Relaxed structures from a DFT study of the etch step *Zn + *OH + HF(g) + H2O(g) → *Zn-F + H2O(g) + H2O(g) (HF turning OH into H2O, with H2O as the proton's relay) on hydroxylated wurtzite ZnO(0001), with 5.6 bridging OH per nm²

They can include metastable forms, forms that only their symmetry keeps from distorting, and reference structures, such as a clean host or a free molecule. Many lattices were held, and may come from another functional. Learned potentials proposed many of the starting structures, and made any amorphous part.

A slab (1 F, 15 H, 55 O and 48 Zn atoms), relaxed in r2SCAN+rVV10 with the first 54 atoms held:
119
Lattice="11.174 0 0 -5.587 9.677 0 0 0 27.5" pbc="T T F"
H 0.863 1.576 6
H 6.45 1.576 6
H 0.863 4.802 6
H 6.45 4.801 6
H 0.863 8.027 6
H 6.45 8.027 6
O 0.86 1.577 6.964
O 6.447 1.577 6.964
O 3.672 3.197 6.997
O 9.259 3.197 6.997
O 0.86 4.803 6.964
O 6.447 4.803 6.964
O -1.915 6.423 6.997
O 3.672 6.423 6.997
O 0.86 8.028 6.964
O 6.447 8.029 6.964
O -1.915 9.648 6.997
O 3.672 9.649 6.997
Zn 4.475 1.585 7.592
Zn 10.062 1.585 7.592
Zn 1.898 3.19 7.625
Zn 7.486 3.19 7.625
Zn -1.112 4.81 7.592
Zn 4.475 4.81 7.592
Zn -3.689 6.416 7.625
Zn 1.899 6.416 7.625
Zn -1.112 8.036 7.592
Zn 4.475 8.036 7.592
Zn -3.689 9.642 7.625
Zn 1.898 9.642 7.625
O 4.606 1.587 9.586
O 10.193 1.587 9.586
O 1.751 3.179 9.559
O 7.339 3.179 9.559
O -0.981 4.812 9.586
O 4.606 4.812 9.586
O 1.752 6.405 9.559
O 7.339 6.405 9.559
O -0.981 8.038 9.586
O 4.606 8.038 9.586
O -3.836 9.63 9.559
O 1.751 9.63 9.559
Zn 3.638 3.2 10.166
Zn 9.225 3.2 10.166
Zn -1.949 6.425 10.166
Zn 3.638 6.425 10.166
Zn -1.949 9.651 10.166
Zn 3.638 9.651 10.166
Zn 0.864 1.565 10.272
Zn 6.451 1.565 10.272
Zn 0.864 4.791 10.272
Zn 6.451 4.79 10.272
Zn 0.864 8.016 10.272
Zn 6.451 8.016 10.272
O 3.6 0.001 12.141
O 3.596 3.229 12.137
O 9.212 3.237 12.116
O -1.984 6.424 12.149
O 3.609 6.43 12.133
O 3.556 9.66 12.13
O 0.884 1.511 12.222
O 6.427 1.536 12.214
O 6.449 4.799 12.224
O 0.891 8.036 12.233
O 6.472 7.984 12.243
O 0.884 4.812 12.254
Zn 10.131 1.589 12.658
Zn -1.021 8.056 12.695
Zn 4.544 8.059 12.703
Zn 4.543 1.623 12.776
Zn 7.366 3.151 12.826
Zn -1.023 4.831 12.771
Zn 4.552 4.829 12.78
Zn 1.776 3.146 12.873
Zn 1.815 6.445 12.938
Zn -3.781 9.581 12.939
Zn 7.386 6.37 12.956
Zn 1.764 9.653 13.005
O 10.117 1.659 14.574
O -1.061 8.114 14.617
O 4.532 8.145 14.624
O 4.459 1.727 14.71
O 4.552 4.885 14.727
O 7.401 3.082 14.75
O -0.994 4.852 14.751
O 1.684 3.049 14.86
O 7.43 6.289 14.99
O 1.836 6.464 14.951
O -3.791 9.492 14.983
O 1.755 9.662 15.018
Zn 9.226 3.233 15.291
Zn 0.878 4.777 15.302
Zn 3.721 0.047 15.383
Zn 9.265 0.06 15.363
Zn 0.698 1.402 15.373
Zn 3.593 3.308 15.426
Zn -1.817 6.5 15.418
Zn 6.381 4.629 15.477
Zn 3.751 6.517 15.468
Zn 6.301 7.865 15.464
Zn 0.687 8.061 15.574
Zn 6.237 1.646 15.696
O 5.162 0.132 16.806
O 10.599 0.567 16.849
O 5.984 3.306 16.898
O -0.42 6.857 16.923
O 5.098 7.059 16.888
F 3.224 3.975 17.226
H -1.148 2.04 17.326
O -1.464 2.99 17.267
H 5.184 3.447 17.425
O 0.77 4.609 17.355
H -0.682 3.541 17.484
H 1.742 4.452 17.541
H 0.463 5.548 17.505
H 5.365 6.407 17.545
H -0.718 7.532 17.545
H 5.227 9.539 17.472
H 5.002 0.429 17.708

A slab (1 F, 15 H, 55 O and 48 Zn atoms), relaxed in r2SCAN+rVV10 with the first 54 atoms held:
119
Lattice="11.174 0 0 -5.587 9.677 0 0 0 27.5" pbc="T T F"
H 0.863 1.576 6
H 6.45 1.576 6
H 0.863 4.802 6
H 6.45 4.801 6
H 0.863 8.027 6
H 6.45 8.027 6
O 0.86 1.577 6.964
O 6.447 1.577 6.964
O 3.672 3.197 6.997
O 9.259 3.197 6.997
O 0.86 4.803 6.964
O 6.447 4.803 6.964
O -1.915 6.423 6.997
O 3.672 6.423 6.997
O 0.86 8.028 6.964
O 6.447 8.029 6.964
O -1.915 9.648 6.997
O 3.672 9.649 6.997
Zn 4.475 1.585 7.592
Zn 10.062 1.585 7.592
Zn 1.898 3.19 7.625
Zn 7.486 3.19 7.625
Zn -1.112 4.81 7.592
Zn 4.475 4.81 7.592
Zn -3.689 6.416 7.625
Zn 1.899 6.416 7.625
Zn -1.112 8.036 7.592
Zn 4.475 8.036 7.592
Zn -3.689 9.642 7.625
Zn 1.898 9.642 7.625
O 4.606 1.587 9.586
O 10.193 1.587 9.586
O 1.751 3.179 9.559
O 7.339 3.179 9.559
O -0.981 4.812 9.586
O 4.606 4.812 9.586
O 1.752 6.405 9.559
O 7.339 6.405 9.559
O -0.981 8.038 9.586
O 4.606 8.038 9.586
O -3.836 9.63 9.559
O 1.751 9.63 9.559
Zn 3.638 3.2 10.166
Zn 9.225 3.2 10.166
Zn -1.949 6.425 10.166
Zn 3.638 6.425 10.166
Zn -1.949 9.651 10.166
Zn 3.638 9.651 10.166
Zn 0.864 1.565 10.272
Zn 6.451 1.565 10.272
Zn 0.864 4.791 10.272
Zn 6.451 4.79 10.272
Zn 0.864 8.016 10.272
Zn 6.451 8.016 10.272
O 9.216 0.016 12.118
O 3.587 3.188 12.132
O 9.215 3.221 12.135
O 3.585 6.422 12.146
O -1.988 9.624 12.131
O 0.929 1.545 12.216
O 6.449 1.56 12.2
O 6.402 4.769 12.233
O -1.989 6.416 12.161
O 6.459 7.991 12.219
O 0.89 4.82 12.252
O 0.87 8.052 12.251
Zn 4.542 1.572 12.723
Zn 10.202 1.61 12.718
Zn 4.545 8.05 12.68
Zn -1.009 4.82 12.776
Zn 4.493 4.791 12.787
Zn -1.043 8.043 12.779
Zn 1.785 3.172 12.947
Zn 7.376 3.157 12.851
Zn 7.346 6.366 12.885
Zn -3.789 9.593 12.94
Zn 1.826 9.674 12.904
Zn 1.785 6.447 12.951
O 4.56 1.552 14.636
O -0.85 1.715 14.634
O 4.506 8.131 14.602
O 4.4 4.806 14.747
O -0.994 4.858 14.747
O -1.064 8.019 14.74
O 7.409 3.126 14.818
O 7.512 0.083 14.879
O 1.761 3.199 14.924
O 7.279 6.248 14.9
O -3.799 9.421 14.915
O 1.778 6.559 14.999
Zn 9.417 0.121 15.342
Zn 9.284 3.211 15.291
Zn -1.996 6.432 15.306
Zn 6.252 4.617 15.366
Zn 3.72 6.522 15.403
Zn 6.276 7.888 15.432
Zn 0.781 8.232 15.411
Zn 3.692 0.023 15.538
Zn 3.654 3.059 15.527
Zn 0.861 4.844 15.458
Zn 0.937 1.441 15.6
Zn 6.309 1.581 15.556
O 5.431 3.23 16.701
O -0.086 9.597 16.704
F 2.733 1.492 16.768
O 10.645 0.584 16.904
O 5.078 7.018 16.855
O -1.517 3.004 17.307
H -1.146 2.075 17.363
O 0.313 4.903 17.368
O -1.723 6.383 17.356
H -0.755 3.628 17.48
H -0.854 5.822 17.47
H 5.374 6.381 17.513
H 5.256 9.573 17.55
H 5.414 3.188 17.662
H -0.143 9.536 17.662
H -2.407 5.897 17.829
H 1.002 4.983 18.032

A slab (1 F, 11 H, 53 O and 48 Zn atoms), relaxed in r2SCAN+rVV10 with the first 54 atoms held:
113
Lattice="11.174 0 0 -5.587 9.677 0 0 0 27.5" pbc="T T F"
H 0.863 1.576 6
H 6.45 1.576 6
H 0.863 4.802 6
H 6.45 4.801 6
H 0.863 8.027 6
H 6.45 8.027 6
O 0.86 1.577 6.964
O 6.447 1.577 6.964
O 3.672 3.197 6.997
O 9.259 3.197 6.997
O 0.86 4.803 6.964
O 6.447 4.803 6.964
O -1.915 6.423 6.997
O 3.672 6.423 6.997
O 0.86 8.028 6.964
O 6.447 8.029 6.964
O -1.915 9.648 6.997
O 3.672 9.649 6.997
Zn 4.475 1.585 7.592
Zn 10.062 1.585 7.592
Zn 1.898 3.19 7.625
Zn 7.486 3.19 7.625
Zn -1.112 4.81 7.592
Zn 4.475 4.81 7.592
Zn -3.689 6.416 7.625
Zn 1.899 6.416 7.625
Zn -1.112 8.036 7.592
Zn 4.475 8.036 7.592
Zn -3.689 9.642 7.625
Zn 1.898 9.642 7.625
O 4.606 1.587 9.586
O 10.193 1.587 9.586
O 1.751 3.179 9.559
O 7.339 3.179 9.559
O -0.981 4.812 9.586
O 4.606 4.812 9.586
O 1.752 6.405 9.559
O 7.339 6.405 9.559
O -0.981 8.038 9.586
O 4.606 8.038 9.586
O -3.836 9.63 9.559
O 1.751 9.63 9.559
Zn 3.638 3.2 10.166
Zn 9.225 3.2 10.166
Zn -1.949 6.425 10.166
Zn 3.638 6.425 10.166
Zn -1.949 9.651 10.166
Zn 3.638 9.651 10.166
Zn 0.864 1.565 10.272
Zn 6.451 1.565 10.272
Zn 0.864 4.791 10.272
Zn 6.451 4.79 10.272
Zn 0.864 8.016 10.272
Zn 6.451 8.016 10.272
O 3.61 3.171 12.111
O 9.198 3.197 12.143
O -1.988 9.642 12.124
O 3.627 9.673 12.131
O 0.901 1.547 12.207
O 6.488 1.596 12.219
O 0.889 4.814 12.24
O 6.428 4.76 12.227
O -2.011 6.444 12.172
O 3.569 6.397 12.156
O 6.431 8.028 12.209
O 0.889 8.039 12.264
Zn 4.571 1.574 12.722
Zn -1.021 4.807 12.683
Zn 4.531 8.028 12.707
Zn -1.025 8.08 12.747
Zn 10.19 1.596 12.754
Zn 4.523 4.772 12.771
Zn 7.409 0.006 12.911
Zn 1.81 3.155 12.894
Zn 7.274 6.399 12.867
Zn 7.39 3.191 12.977
Zn 1.774 6.419 12.986
Zn -3.793 9.618 12.954
O 4.623 1.513 14.628
O -1.029 4.907 14.65
O 4.453 8.004 14.635
O -0.896 1.642 14.685
O 4.434 4.711 14.701
O -1.039 8.035 14.728
O 1.813 3.159 14.839
O 7.495 0.063 14.903
O 7.242 6.352 14.876
Zn -2.058 6.469 14.941
O -3.773 9.472 14.894
O 7.477 3.223 14.966
O 1.71 6.444 15.093
Zn 9.403 0.034 15.328
Zn -1.787 3.224 15.376
Zn 0.771 4.687 15.411
Zn 3.69 6.373 15.362
Zn 0.789 8.198 15.436
Zn 3.684 0.041 15.532
Zn 3.68 3.015 15.489
Zn 6.345 1.614 15.576
Zn 6.215 4.742 15.603
Zn 6.22 7.998 15.568
Zn 0.909 1.501 15.686
O 5.425 3.141 16.736
O -0.235 3.425 16.735
O 5.279 6.408 16.724
O -0.109 9.538 16.732
O 5.345 9.643 16.72
F 2.748 1.527 16.789
H 5.295 3.072 17.686
H -0.319 3.55 17.685
H 5.167 6.428 17.679
H -0.164 9.515 17.692
H 5.245 9.628 17.676

A slab (1 F, 11 H, 53 O and 48 Zn atoms), relaxed in r2SCAN+rVV10 with the first 54 atoms held:
113
Lattice="11.174 0 0 -5.587 9.677 0 0 0 27.5" pbc="T T F"
H 0.863 1.576 6
H 6.45 1.576 6
H 0.863 4.802 6
H 6.45 4.801 6
H 0.863 8.027 6
H 6.45 8.027 6
O 0.86 1.577 6.964
O 6.447 1.577 6.964
O 3.672 3.197 6.997
O 9.259 3.197 6.997
O 0.86 4.803 6.964
O 6.447 4.803 6.964
O -1.915 6.423 6.997
O 3.672 6.423 6.997
O 0.86 8.028 6.964
O 6.447 8.029 6.964
O -1.915 9.648 6.997
O 3.672 9.649 6.997
Zn 4.475 1.585 7.592
Zn 10.062 1.585 7.592
Zn 1.898 3.19 7.625
Zn 7.486 3.19 7.625
Zn -1.112 4.81 7.592
Zn 4.475 4.81 7.592
Zn -3.689 6.416 7.625
Zn 1.899 6.416 7.625
Zn -1.112 8.036 7.592
Zn 4.475 8.036 7.592
Zn -3.689 9.642 7.625
Zn 1.898 9.642 7.625
O 4.606 1.587 9.586
O 10.193 1.587 9.586
O 1.751 3.179 9.559
O 7.339 3.179 9.559
O -0.981 4.812 9.586
O 4.606 4.812 9.586
O 1.752 6.405 9.559
O 7.339 6.405 9.559
O -0.981 8.038 9.586
O 4.606 8.038 9.586
O -3.836 9.63 9.559
O 1.751 9.63 9.559
Zn 3.638 3.2 10.166
Zn 9.225 3.2 10.166
Zn -1.949 6.425 10.166
Zn 3.638 6.425 10.166
Zn -1.949 9.651 10.166
Zn 3.638 9.651 10.166
Zn 0.864 1.565 10.272
Zn 6.451 1.565 10.272
Zn 0.864 4.791 10.272
Zn 6.451 4.79 10.272
Zn 0.864 8.016 10.272
Zn 6.451 8.016 10.272
O 3.602 3.174 12.12
O 9.218 3.207 12.13
O 3.605 6.382 12.136
O -2.007 9.652 12.126
O 0.865 1.583 12.203
O 6.503 1.576 12.243
O 0.884 4.787 12.218
O 6.465 4.815 12.233
O -1.994 6.457 12.15
O 6.437 7.981 12.211
O 3.579 9.646 12.153
O 0.873 8.027 12.271
Zn 4.57 1.579 12.693
Zn 10.153 1.579 12.742
Zn -1.022 4.838 12.704
Zn 4.539 8.017 12.709
Zn 4.559 4.764 12.757
Zn -1.049 8.067 12.761
Zn 1.797 3.168 12.94
Zn 7.409 3.223 12.898
Zn 1.798 6.38 12.911
Zn -3.856 9.622 12.862
Zn 7.371 6.415 12.985
Zn 1.787 9.636 12.984
O 4.646 1.511 14.619
O -1.017 4.919 14.637
O 4.443 7.993 14.637
O 10.152 1.59 14.674
O 4.527 4.669 14.69
O -1.078 8.199 14.727
O -3.956 9.554 14.801
O 1.818 3.172 14.893
O 7.496 3.282 14.89
O 1.815 6.349 14.924
O 7.402 6.419 14.989
O 1.76 9.637 15.093
Zn 3.485 0.099 15.258
Zn -1.773 3.251 15.318
Zn 3.732 6.321 15.319
Zn 6.412 1.718 15.393
Zn -1.86 6.507 15.38
Zn 0.74 7.927 15.428
Zn 3.747 9.657 15.367
Zn 3.702 3.021 15.495
Zn 0.745 4.739 15.514
Zn 6.293 4.795 15.597
Zn 6.214 8.002 15.569
Zn 0.8 1.55 15.686
F 2.853 1.393 16.73
O 5.498 3.072 16.71
O -0.225 3.277 16.708
O 5.29 6.372 16.71
O -0.274 6.63 16.736
O 5.308 9.615 16.735
H 5.396 2.933 17.656
H -0.335 3.389 17.657
H 5.169 6.375 17.664
H -0.392 6.792 17.677
H 5.214 9.594 17.692

A slab (1 F, 11 H, 53 O and 48 Zn atoms), relaxed in r2SCAN+rVV10 with the first 54 atoms held:
113
Lattice="11.174 0 0 -5.587 9.677 0 0 0 27.5" pbc="T T F"
H 0.863 1.576 6
H 6.45 1.576 6
H 0.863 4.802 6
H 6.45 4.801 6
H 0.863 8.027 6
H 6.45 8.027 6
O 0.86 1.577 6.964
O 6.447 1.577 6.964
O 3.672 3.197 6.997
O 9.259 3.197 6.997
O 0.86 4.803 6.964
O 6.447 4.803 6.964
O -1.915 6.423 6.997
O 3.672 6.423 6.997
O 0.86 8.028 6.964
O 6.447 8.029 6.964
O -1.915 9.648 6.997
O 3.672 9.649 6.997
Zn 4.475 1.585 7.592
Zn 10.062 1.585 7.592
Zn 1.898 3.19 7.625
Zn 7.486 3.19 7.625
Zn -1.112 4.81 7.592
Zn 4.475 4.81 7.592
Zn -3.689 6.416 7.625
Zn 1.899 6.416 7.625
Zn -1.112 8.036 7.592
Zn 4.475 8.036 7.592
Zn -3.689 9.642 7.625
Zn 1.898 9.642 7.625
O 4.606 1.587 9.586
O 10.193 1.587 9.586
O 1.751 3.179 9.559
O 7.339 3.179 9.559
O -0.981 4.812 9.586
O 4.606 4.812 9.586
O 1.752 6.405 9.559
O 7.339 6.405 9.559
O -0.981 8.038 9.586
O 4.606 8.038 9.586
O -3.836 9.63 9.559
O 1.751 9.63 9.559
Zn 3.638 3.2 10.166
Zn 9.225 3.2 10.166
Zn -1.949 6.425 10.166
Zn 3.638 6.425 10.166
Zn -1.949 9.651 10.166
Zn 3.638 9.651 10.166
Zn 0.864 1.565 10.272
Zn 6.451 1.565 10.272
Zn 0.864 4.791 10.272
Zn 6.451 4.79 10.272
Zn 0.864 8.016 10.272
Zn 6.451 8.016 10.272
O 3.563 3.199 12.14
O -1.991 6.434 12.145
O 3.604 6.426 12.135
O -2 9.635 12.122
O 3.603 9.667 12.126
O 6.435 1.529 12.205
O 0.931 1.568 12.226
O 9.188 3.19 12.151
O 0.901 4.823 12.241
O 6.411 4.803 12.234
O 6.474 7.989 12.226
O 0.867 8.057 12.236
Zn 4.521 1.579 12.723
Zn 10.206 1.557 12.695
Zn -1.008 4.833 12.663
Zn 4.56 8.047 12.701
Zn 7.302 3.157 12.813
Zn 4.496 4.794 12.784
Zn -1.037 8.062 12.771
Zn 7.374 6.38 12.942
Zn 1.801 6.466 12.922
Zn -3.791 9.603 12.947
Zn 1.773 3.192 13.004
Zn 1.808 9.648 12.975
O 4.526 1.593 14.633
O -0.875 1.662 14.634
O -1.034 4.794 14.63
O 4.55 8.114 14.619
O 4.424 4.793 14.734
O -1.082 8.067 14.709
O 7.339 3.126 14.804
Zn 9.219 3.164 14.901
O 1.829 6.57 14.924
O -3.806 9.465 14.916
O 7.482 0.03 14.952
O 1.688 3.287 15.009
O 7.395 6.259 14.972
Zn 9.394 0.071 15.416
Zn 6.255 4.679 15.441
Zn 0.773 4.97 15.413
Zn -1.854 6.417 15.359
Zn 3.735 6.506 15.381
Zn 3.673 0.05 15.516
Zn 3.631 3.095 15.538
Zn 6.32 7.904 15.46
Zn 6.271 1.557 15.566
Zn 0.713 8.132 15.572
Zn 0.906 1.463 15.674
O 5.441 3.245 16.719
O -0.255 6.267 16.705
O -0.161 9.633 16.733
F 2.728 1.547 16.774
O 5.155 6.881 16.802
O 10.697 0.517 16.863
H 5.366 6.396 17.605
H 5.314 9.582 17.577
H 5.393 3.225 17.68
H -0.328 6.171 17.66
H -0.245 9.674 17.691
